DFT results

Within transition-state theory on rev-vdW-DF2//r2SCAN+rVV10, bis(2,4-dimethylpentadienyl)ruthenium adsorbed on a full inhibitor layer of acetic acid (bound by AcOH + NH2* → C2H3O2* + NH3; 4.3 per nm²), less one molecule per cell, on a-Si3N4 with 4.3 NH2/nm² and 4.3 NH/nm² (1.16 nm² cell) (remark: not checked against measurements; one patch of a glass that a learned potential made; the slab has a lower form; with estimated vibrations) is found to have a common logarithm of k_des in s⁻¹ for the molecularly adsorbed species leaving intact at 150 °C of 11.8.
An O atom (of a hydroxyl; neighbours Ga at 2.02 Å (which has 5 O), Zn at 2.02 Å (5 O), Ga at 2.08 Å (5 O); H at 0.970 Å; 0.97 Å from the defect) at interstitial H (charge +1; as a hydroxyl; nearest metals Ga at 2.4 Å, Ga at 2.7 Å, Zn at 2.7 Å, Ga at 2.8 Å and Ga at 3.2 Å) in non-crystalline InGaZnO4 (1 eV broadening, energy scale calibrated to ZnO's measured peak) was studied in LAK with a full core hole on r2SCAN geometries (remark: not checked against measurements; a learned potential made the glass; includes a lasting rearrangement of the glass), where its O K-edge XAS peak cross-section (1st of 2 peaks) equals 1.32 Mb and its O K-edge absorption cross section at the 2nd of 2 peaks equals 0.76 Mb.
interstitial H in amorphous In-Ga-Zn oxide (In:Ga:Zn = 3:2:1) (charge -1, with H bonded to Ga at 1.59 Å, and 2.65 Å from the nearest O) was studied in DFT (r2SCAN) (remark: a learned potential made the glass; this method's wavenumbers just missed their lab check), where its largest harmonic wavenumber of the hydrogen vibrations equals 1754 cm-1 and its Bader atomic charge of H equals -0.43 e.
the gas-phase ion-pair formation e⁻ + HfCl2(OMe) → HfCl(OMe)⁺ + Cl⁻ + e⁻ was studied in PBE0-D3(BJ)//ωB97X-D3(BJ) (remark: not checked against measurements), where its thermochemical threshold at 0 K equals 8.39 eV.
Within transition-state theory on r2SCAN+rVV10, the reaction AlMe2(OiPr) → AlMe(OiPr)* + Me* (AlMe2(OiPr) = isopropoxodimethylaluminium) at a full inhibitor layer of (dimethylamino)trimethylsilane (bound by SiMe3(NMe2) → SiC5H14N* + ½ H2; 1.9 per nm²) on bare Ru(0001) surface (1.57 nm² cell, gas at 10 Pa) (remark: not checked against measurements; from a constrained structure, not a true saddle; the inhibitors move aside, over an unknown barrier; the product can fall back, so it assumes a further step that takes 1 s; the top may be a constrained point on the way into the layer; with estimated vibrations) is found to have a log10 of the net rate per site in s⁻¹ at 150 °C, ignoring competing reactions of -3.3, a log10 of the net rate per site in s⁻¹ at 250 °C, ignoring competing reactions of -3.2 and a log10 of the net rate per site in s⁻¹ at 350 °C, ignoring competing reactions of -3.6.
Hf solute atom at an Nb lattice site, coherent TB on (112), in niobium metal (Nb) (space group Im-3m, no. 229) (after sliding sideways from the ideal structure) was studied in RPBE on r2SCAN geometries (remark: not checked against measurements), where its E_seg at the site nearest the fault plane, negative for binding equals -0.126 eV.
an interstitial O2 molecule in a-InZnO with In:Zn = 1:5 (at a site beside a void where it rests at charge 0 as a triplet O2 molecule, with O bonded to no metal, and O bonded to Zn at 2.27 Å) was studied in HISS (remark: a learned potential made the glass; not checked against measurements, and a related check on crystals missed; one site in one model), where its (0/2-) level's depth below the conduction band minimum equals 1.46 eV, its (0/-) level's depth below the conduction band minimum equals 1.45 eV and its (-/2-) level's depth below the conduction band minimum equals 1.48 eV.
Oxygen at the phosphorus position (O_P) in ZB indium(III) phosphide (charge 0, spin 1/2, about Td symmetry, nucleus: O with 4 In at 2.30 to 2.32 Å, part of the defect and with the most spin) was studied in DD-PBE0 on HSE06 geometries, where its ¹⁷O isotropic hyperfine coupling constant equals -320 MHz, its uniaxial hyperfine constant b of the oxygen-17 nucleus (A∥ = a + 2b) equals 0.00 MHz, its quadrupolar coupling constant χ of oxygen-17 equals 0.00 MHz and its ∫(ρ↑ − ρ↓) dV over the atom's Voronoi cell equals 0.093 electrons.
Within hybrid DFT (HSE06), interstitial H in zinc-blende GeSi (space group F-43m) is found to have a highest stable charge state of 1 e and a lowest stable net charge of -1 e.
Within rev-vdW-DF2, adsorbed layer of O atoms on Al-terminated Al3Ti(110) (1.4 nm² cell) (remark: the surface itself rearranges) is found to have a work function Φ at 19.3 nm⁻² of 5.41 eV.
A W atom (in ClW; bonded to Cl, and to 4 Mo of the surface) of reacted WCl5 (split into ClW (on Mo) and 4 × Cl (on Mo)) on pristine Mo(110) (coverage 0.89 per nm²) was studied in r2SCAN ΔSCF on r2SCAN+rVV10 geometries (remark: not checked against measurements; other products may be lower; less sure for a transition metal in a compound), where its ΔBE(W 4f7/2) vs. W bonded to 6 F in gas-phase WF6, after adding the work function Φ of the adsorbate-free surface equals -10.29 eV, its initial-state W 4f7/2 binding energy shift (vs. W bound to 6 F in gaseous WF6, work function of the adsorbate-free surface added) equals -5.98 eV and its core-hole screening part of ΔE_B(W 4f7/2) relative to W coordinated by 6 F in WF6(g), with the adsorbate-free work function Φ added equals -4.31 eV.
PtCaSi (space group P213, no. 198) (r2SCAN structure) was studied in LAK + Boltzmann transport with a constant mean free path (remark: not checked against measurements), where its orbital contribution to the transverse MR ratio (3-axis avg., B·λ = 100 T·nm) equals 0.87 %, its orbital contribution to the transverse MR ratio (3-axis avg., B·λ = 1000 T·nm) equals 40 %, its longitudinal orbital MR (three-axis average, field × mean free path = 100 T nm) equals 0.38 % and its longitudinal orbital MR (three-axis average, field × mean free path = 1000 T nm) equals 7.7 %.
Pca2_1 ZrO2 with 12.5 cat.% Y filling consecutive cation layers one by one along the a axis and compensating V_O on 3.12% of O sites (stress-free, Zr28Y4O62 cell, uniform polarization reversal with oxygen crossing the cation planes, through Pbcm) was studied in HSE06 on r2SCAN+rVV10 geometries (remark: not checked against measurements; the polar phase is strongly distorted; includes an atom's hop to another site), where its polarization switching barrier equals 171.5 meV per formula unit.
Within RPBE on rescaled rev-vdW-DF2 geometries, one titanium atom incorporated on the molybdenum sublattice of Mo3Si at 0.6 Å below the silicon-terminated (110) face (remark: the same calculation in rev-vdW-DF2 missed its lab check on pure metals) is found to have a reaction energy ΔE for host + Ti(s) → Ti-substituted host + Mo(s) of -1.02 eV and a solute segregation energy (zero at the corresponding site 4.1 Å deep, negative where this site is more stable) of -0.27 eV.
Within ωB97M-V//ωB97X-D3(BJ), the gas-phase ion-pair formation e⁻ + iPr-fmd → CH3CHNCHNCH(CH3)2⁺ + CH3⁻ + e⁻ (parent molecule: the neutral radical of the N,N'-diisopropylformamidinato ligand) (remark: not checked against measurements) is found to have a thermochemical threshold at 0 K of 9.45 eV.
Within r2SCAN-D4/SMD//B3LYP-D4, Si–N bond cleavage in Si(CH2SiH3)(OH)2-NHSiH3 (a cluster model of SiCN) by HF in aqueous solution (3 further explicit waters, etchant at 1 mol/L, associative path) (remark: this method missed its lab check) is found to have a ΔG_RC relative to isolated reactants (T = 25 °C) of 21.4 kJ mol⁻¹, a free energy of the Si–F bond-forming transition state TS1 relative to the isolated reactants at 25 °C of 47.1 kJ mol⁻¹, a Gibbs free energy of the intermediate (adduct) relative to the separated reactants at 25 °C of -6.9 kJ mol⁻¹, a G_rel(TS2) at 25 °C (Si–N bond rupture, isolated reactants = 0) of -5.0 kJ mol⁻¹ and a Gibbs free energy of the product complex relative to the separated reactants at 25 °C of -41.6 kJ mol⁻¹.